Li₂LaAlO₄ (lithium lanthanum aluminum oxide) (space group #121), biaxial ε_∥ = +1.6%, (110) plane by r2SCAN+D3(BJ) (remark: without LO-TO splitting) -> maximum zone-center phonon frequency (no LO-TO splitting) 697 cm-1
CaAu₂Al intermetallic (space group #194) by SOGGA -> V/N 20.0 Å3/atom
ScSbO₄ (space group #14) by DFT (PBEsol) -> lowest zone-center optical phonon frequency (negative if imaginary) 112.9 cm-1, mean clamped-ion dielectric constant 4.646, directionally averaged long-wavelength refractive index 2.155
SrPbHf₂S₄O₂ (space group #44) by DFT (r2SCAN) (remark: doubtful) -> conduction-band effective mass 0.39 m0
Ga₂AlN₂P (space group #44), biaxial ε_∥ = +1%, (100) plane by DFT (PBEsol) (remark: without LO-TO splitting) -> maximum zone-center phonon frequency (no LO-TO splitting) 629 cm-1
ordered Mg₀.₂Hg₀.₈Te (space group #119) by DFT (PBEsol) -> formation energy per atom -0.27 eV per atom
Ba₂Mg intermetallic (space group #139), lattice fixed to that of Ba₂Al by DFT (PBEsol) -> electronic DOS in a window of about ±0.2 eV centered on the Fermi energy 1.367 states/eV per atom, average band velocity magnitude at E_F 3.126 10⁵ m/s, Drude plasma energy ħω_p averaged over directions 3.394 eV, basal-plane Drude plasma energy ħω_p 3.743 eV, orientation-averaged ρλ product 15.70 10⁻¹⁶ Ω m², ρλ figure of merit for basal-plane transport 13.19 10⁻¹⁶ Ω m²
CdZn2S3 (space group I-4m2) by Stillinger-Weber (force field) -> V/N 21.3 Å3/atom